First-principles data

[a learned potential, in random cells that it relaxed and DFT didn't] AuPtLa [P-62m], pair: Au Pt: ordering energy by a learned potential, in cells that it relaxed and DFT didn't = 49 meV per atom
[a learned potential, in random cells that it relaxed and DFT didn't] InGeSb [Pnma], pair: In Sb: ordering energy by a learned potential, in cells that it relaxed and DFT didn't = 162 meV per atom